Q: What does DFT (PBE) give for tetragonal B4 Eu1 Ru4 (P4_2/nmc)?
A: The density is 9.31 g/cm³, the energy above competing phases is 72 meV/atom, the cohesive energy is 6.33 eV/atom and the states at Fermi level is 1.13 per eV per atom.